crystal  symmetry  case  functional  remark  result  lab value
(101)-oriented Ta5Rh4Pt surface  P4/mmm  11.2 Å film  HISS  doubtful: it includes the strain energy of another functional's geometry  E_surf 2.90 J/m^2  -
Ca2Ni4AlSi3  P-4m2  -  r²SCAN  -  average DOS within approximately ±0.4 eV of the Fermi level 0.605 states/eV per atom  -
(100)-oriented BaGa3Al surface  I4mm  13.6 Å film  r²SCAN  -  mean nearest-neighbour distance 2.819 Å; distance between the top and bottom atomic planes of the slab 11.69 Å; shortest interatomic distance 2.642 Å  -
Pb3SSeTe  C2/m  P substituting for S, 1 in 6  GGA-PBEsol  -  ΔE_sub 1.68 eV  -
SrPd4Bi2  P4_2/mnm  -  r2SCAN+SOC  -  average DOS within approximately ±0.4 eV of the Fermi level 0.506 states/eV per atom  -
Zr3Pt4  R-3  Pt-site Co (CoPt) (site 1 of 3), 1 in 16  r²SCAN  -  a-axis length 12.55 Å; lattice parameter c 5.539 Å; mean distance between the dopant and its 8 nearest neighbours 2.715 Å; atomic volume change ΔΩ/Ω_0 -1.171 %  -
AuGaS2  Ibam  -  rev-vdW-DF2  -  harmonic mean of the directional hole effective masses 0.236 m₀; Hill-averaged shear modulus G_H 16.43 GPa; E_Hill 41.60 GPa; maximum zone-centre phonon frequency ω_max of the modelled cell 375.7 cm⁻¹; Poisson's ratio (Voigt–Reuss–Hill average) 0.266  -
(100)-oriented InGa3N4 surface  I-42m  4.6 Å film  GGA-PBEsol  -  ionization potential (IP) 4.67 eV  -
NbSi4C5  I-4m2  Ge substituting for C (site 2 of 3), 1 in 25  r2SCAN+SOC  doubtful: it includes the strain energy of another functional's geometry  ΔE_sub 3.84 eV  -
Ca5Pd4Au  P4/mmm  neutral Ca-on-Pd antisite (CaPd) (next to 8 Ca and 6 Pd), 40-atom cell  r²SCAN  -  average DOS within approximately ±0.4 eV of the Fermi level 0.383 states/eV per atom  -
(100)-oriented LaPt2B2C surface  I4/mmm  9.6 Å film  r²SCAN  -  calculated VBM–CBM gap 0.00 eV  bulk LaPt2B2C (LuNi2B2C type, I4/mmm): band gap 0 eV (a metal, no gap)
(11-20)-oriented InSn surface  P-6m2  14.6 Å film  GGA-PBEsol  doubtful: the cells may differ in a second way, such as a distortion that only some of them made, so their differences needn't come from the stated change  WF 4.09 eV  -
Ba2Cu2PSb  Amm2  -  GGA-PBEsol  -  average DOS within approximately ±0.4 eV of the Fermi level 0.298 states/eV per atom  -
Zr3IrN  Cmcm  Zr-site Nb (NbZr) (15-fold site), 1 in 18  HSE  -  average DOS within approximately ±0.4 eV of the Fermi level 0.370 states/eV per atom  -
AgIn3Sn2S8  R3m  Te substituting for S (next to 1 Ag, 2 In and 1 Sn), 1 in 16  GGA-PBEsol  -  ΔE_sub 0.67 eV  -
Ba2CuO2ClBr  Fmm2  -  r²SCAN  -  average DOS within approximately ±0.4 eV of the Fermi level 0.144 states/eV per atom  -
CaAuAl  Pnma  neutral Au-on-Ca antisite (AuCa), 24-atom cell  BEEF-vdW  -  average DOS within approximately ±0.4 eV of the Fermi level 0.421 states/eV per atom  -
(110)-oriented CaMg4La5 surface  P4/mmm  11.1 Å film  r²SCAN  -  calculated VBM–CBM gap 0.00 eV  -
Mo2C  P-31m  -  HISS  -  average DOS within approximately ±0.4 eV of the Fermi level 0.469 states/eV per atom  -
MgS  P63mc  -  r²SCAN  -  heat of formation -1.66 eV atom⁻¹  MgS (Fm-3m): formation enthalpy -1.793 eV/atom (298.15 K)
MgScAu  P-62m  -  HISS  -  average DOS within approximately ±0.4 eV of the Fermi level 0.624 states/eV per atom  -
ZrAuGa  P-6m2  -  r2SCAN+SOC  -  mean atomic volume 18.4 Å³ per atom  -
(100)-oriented Ag2S3 surface  Fdd2  12.0 Å film  PBEsol+D3  -  calculated smallest direct gap 0.972 eV  -
LiNi2P2  I4/mmm  -  r²SCAN  -  average DOS within approximately ±0.4 eV of the Fermi level 0.492 states/eV per atom  -